{"compound": "amorphous SiO2 with 1.4 free OH per nm²", "system": "etch step (*O)SiF3 + HF(g) → *OH + SiF4(g) (HF breaking the last Si-O back bond; once the site has reacted with 2 HF), at the Si that starts bonded to F at 1.56, F at 1.57, F at 1.58 and O at 1.59 Å, whose 1.59 Å bond breaks, 1.45 nm² cell", "method": "HSE06-D3(BJ)//r2SCAN+rVV10", "remark": "one patch of a glass that a learned potential made; one site of one small amorphous model; the surface is metastable, as it has a lower form", "calculated thin-slab energy gap before the reaction step, taking surface states into account [eV]": 7.06, "position of the slab's highest filled level prior to reaction, with the vacuum level set to zero [eV]": -9.25, "E_LUMO (slab, before reaction, vs. vacuum) [eV]": -2.19, "calculated E_LUMO − E_HOMO of the reacted thin slab (surface states counted, any gas product removed) [eV]": 7.12, "E_HOMO − E_vac of the slab (after the step, any gaseous product desorbed) [eV]": -8.96, "position of the slab's lowest empty electronic level after the step and loss of any gaseous product (vacuum level set to zero) [eV]": -1.84}
{"compound": "Si(110), with one F on each top Si atom", "system": "etch step (*Si)(*SiF)2SiF + H2O(g) + H2O(g) → (*Si)(*SiF)2Si(OH) + HF(g) + H2O(g) (H2O replacing F, with a second H2O as the proton's relay), 1.25 nm² cell", "method": "HSE06-D3(BJ)//r2SCAN+rVV10", "remark": "its k-points omit Γ, so the gap may be too wide", "calculated thin-slab energy gap before the reaction step, taking surface states into account [eV]": 2.43, "position of the slab's highest filled level prior to reaction, with the vacuum level set to zero [eV]": -7.36, "E_LUMO (slab, before reaction, vs. vacuum) [eV]": -4.93, "calculated transition-state bandgap of the thin slab with surface states [eV]": 2.39, "calculated E_LUMO − E_HOMO of the reacted thin slab (surface states counted, any gas product removed) [eV]": 2.43, "E_HOMO − E_vac of the slab (after the step, any gaseous product desorbed) [eV]": -7.26}